Simulation summary

According to r2SCAN meta-GGA, γ-titanium monoaluminide has a volume per atom of 16 A^3/atom.